* In3Ga2Sb5 [Cm]: DFT-PBEsol Debye temperature from elastic wave velocities 214.4 K